Simulation summary

Within TPSS, an ordered Sb2Se1.5Te1.5(010) slab (C2/m) (8.3 Å thick) (remark: doubtful: it includes the strain energy of another functional's geometry) is found to have a surface energy per unit area of 0.17 J m-2.

Within GGA-PBE, the (010) surface of MgZnO2 (Cmmm) (11.6 Å film) (remark: doubtful: it includes the strain energy of another functional's geometry) is found to have a surface energy per unit area of 3.10 J m-2.

Within MACE-MPA-0 (machine-learned potential), a Co1 Cu1 Sb2 Ti2(11-20) slab (R3m) (6.3 Å thick) is found to have a surface energy per unit area of 1.28 J m-2.

The (101) surface of CuO (P42/mmc) (15.1 Å film) was studied in GGA-PBEsol, where its surface energy per unit area equals 0.74 J m-2.

A (010)-oriented surface of dilithium cuprate (Li2CuO2) (Immm) (3.7 Å thick) was studied in SevenNet-l3i5 (machine-learned potential), where its surface energy per unit area equals 0.54 J m-2.

The (001) surface of AlGaP2 (Pmmn) (14.4 Å film) was studied in RPBE (remark: doubtful: it includes the strain energy of another functional's geometry), where its surface energy per unit area equals 0.34 J m-2.

Within rigid-ion Morse (force field), a (100)-oriented surface of zirconium(IV) oxide (ZrO2) (Pca2_1) (10.5 Å thick) is found to have a surface energy per unit area of 2.40 J m-2. Experimentally, ZrO2 (monoclinic, P21/c) has a mean surface energy of 1.9 J/m² (surface enthalpy, derived from calorimetric data).

an ordered Na0.5Li0.5Ga4(010) slab (C2/m) (6.3 Å thick) was studied in AM05 (remark: doubtful: it includes the strain energy of another functional's geometry), where its surface energy per unit area equals 0.68 J m-2.

Within PET-OMat-S (machine-learned potential), a Fe1 Ge2 Ni1(010) slab (Pmn2_1) (10.9 Å thick) is found to have a surface energy per unit area of 1.82 J m-2.

The (100) surface of β-tin-type InSb (I-4m2) (8.7 Å film) was studied in MACE-MPA-0 (machine-learned potential), where its surface energy per unit area equals 0.29 J m-2.

The (101) surface of Ba2Mg (I4/mcm) (5.6 Å film) was studied in GGA-PBEsol, where its surface energy per unit area equals 0.37 J m-2.

The (10-10) surface of ScAl2N3 (P-3m1) (9.1 Å film) was studied in BLYP (remark: doubtful: it includes the strain energy of another functional's geometry), where its surface energy per unit area equals 1.12 J m-2.